crystal	symmetry	theory	result
Co4MgScB4	P4/mmm, #123	r²SCAN	closest B–B contact distance 1.97 angstrom; first-neighbor distance r(Co–B) 2.02 angstrom; first-neighbor distance r(Mg–B) 2.64 angstrom; first-neighbor distance r(Sc–B) 2.65 angstrom
Pd12CuAu3	P4/mmm	r²SCAN	first-neighbor distance r(Pd–Cu) 2.69 angstrom; closest Pd–Pd contact distance 2.69 angstrom; first-neighbor distance r(Pd–Au) 2.78 angstrom
Co5MnSc6	Immm, #71	r²SCAN	first-neighbor distance r(Sc–Co) 2.71 angstrom; first-neighbor distance r(Sc–Mn) 2.80 angstrom
ZrNiCuGa	F-43m	r²SCAN	first-neighbor distance r(Ni–Ga) 2.65 angstrom; first-neighbor distance r(Zr–Cu) 2.65 angstrom; first-neighbor distance r(Zr–Ni) 2.65 angstrom